First-principles data

r2SCAN+U predicts that CaCo5O10 (P1) has a magnetic moment of 0.12 μB per atom.
DFT (r2SCAN) predicts that Cu2HgSiSe3S (Cm) has a shear modulus of 27 GPa and a Young's modulus of 71 GPa.
DFT (r2SCAN) predicts that GaAl2C (P-3m1) has a shear modulus of 51 GPa and a Young's modulus of 132 GPa.
DFT (r2SCAN) predicts that MnNiAs (Pnma) has a volume of 13.9 Å³ per atom.
hybrid DFT (HSE06) predicts that Ba2LaAs2Br (P-3m1) has a volume of 35.3 Å³ per atom.
DFT (r2SCAN) gives Ta7CrFe8Sb8 (F-43m) a largest atomic moment of 2.93 μB, a magnetisation of 0.03 T, a size of the spin polarisation at Fermi level of 100 % and a lead of parallel spins over the best other order of 5 meV per magnetic atom.
DFT (r2SCAN) predicts that Ti3VMoC5 (R3m) has a resistivity at 300 K of a square wire 8 nm wide in r2SCAN of 64.6 μΩ cm.
DFT (r2SCAN) gives Zr3TiPt2N (Fd-3m) a shear modulus of 92 GPa and a Young's modulus of 238 GPa.
DFT (r2SCAN) predicts that Ta3Be2GaC (P3m1) has a bulk modulus of 179 GPa.
Boltzmann equation in the hybrid HSE06, with Sn's mass set to 178.5 gives HfSnO4 (Cmmm) (temperature: 300, grain: 20, mass of: Sn, mass: 178.5) a share of the lattice thermal conductivity that is tunnelling between modes at 300 K by the Boltzmann equation in HSE06, with one element's mass changed of 0.97 %, a share of the heat-carrying phonons' scattering that is by four-phonon collisions at 300 K by the Boltzmann equation in HSE06, with one element's mass changed of 3.4 %, a free path beyond which half of the heat is carried at 300 K by the Boltzmann equation in HSE06, with one element's mass changed of 77.0 nm, a lattice thermal conductivity along a at 300 K by the Boltzmann equation in HSE06, with one element's mass changed of 27.86 W/(m K), a lattice thermal conductivity along b at 300 K by the Boltzmann equation in HSE06, with one element's mass changed of 28.53 W/(m K) and a lattice thermal conductivity along c at 300 K by the Boltzmann equation in HSE06, with one element's mass changed of 48.15 W/(m K).
DFT (r2SCAN) gives a (11-23)-oriented TbBiO3 surface (R3c) a surface energy of 1.08 J/m².
DFT (r2SCAN) gives LiVS2 (C2/m) a formation energy of -1.38 eV per atom.
r2SCAN+U predicts that FeSbO2F2 (C2/c) has a largest atomic moment of 4.03 μB, a magnetisation of 0.00 T and a lead of parallel spins over the best other order of -72 meV per magnetic atom.
Meep, on r2SCAN gives Ru3OsGa4Al4 (P4mm) (gap: HSE06, wavelength: 365, period: 100, width: 30, height: 120) a wire-grid extinction ratio at 365 nm of 44.0 dB and a wire-grid transmittance at 365 nm of 65 %.
a learned potential, on a structure that the potential relaxed and DFT didn't gives LaRuIr2B2 (Cmmm) a volume by a learned potential, on a structure that it relaxed and DFT didn't of 13.53 Å³ per atom, a formation energy by a learned potential, on a structure that it relaxed and DFT didn't of -0.605 eV per atom and an energy above rivals by a learned potential, on a structure that it relaxed and DFT didn't of 21 meV per atom.
DFT (r2SCAN) predicts that GdTaON2 (Pna2_1) has a shear modulus of 114 GPa and a Young's modulus of 290 GPa.
DFT (r2SCAN) predicts that TiV2Pt (P42/mmc) has a spin polarisation of the current, negative for the minority spin of 0.00 %, a lowest plasma frequency of any direction of 2.60 eV, a highest plasma frequency of any direction of 3.77 eV, a resistivity times mean free path of 15.2 10⁻¹⁶ Ω m², a resistivity times mean free path, along the best axis of 10.0 10⁻¹⁶ Ω m² and a resistivity times mean free path, along the worst axis of 20.6 10⁻¹⁶ Ω m².
DFT (r2SCAN) predicts that Lu4CON2 (R-3m) (remark: the magnetic order is undecided) has a magnetic moment of 0.00 μB per atom.
linear response in PBEsol predicts that Ti2InO (P63/mmc) has an electron-phonon coupling λ of 1.03.
DFT (LDA) predicts that In5Pb2Te2 (P4/nmm) (compare: mixture) has a volume in LDA of 28.40 Å³ per atom and a formation energy in LDA of -0.126 eV per atom.
As measured, Na3P (P63/mmc) has a formation enthalpy of -0.347 eV/atom (Na3As type). r2SCANh predicts that Na3As-type Na3P has a formation energy of -0.47 eV per atom.
DFT (r2SCAN) gives FeSbAs (Pmn2_1) a volume of 18.4 Å³ per atom.
phonons at Γ and the response to a field (r2SCAN) predicts that NaMoO2 (P-1) (temperature: 900, bands: hse06, carriers: electrons, doping: 19) has a static permittivity, as AMSET was given it of 12.3 and a polar phonon's effective energy of 59 meV.
DFT-PBEsol gives Ta8MoGa2Sn (Cccm) a formation energy of -0.10 eV per atom.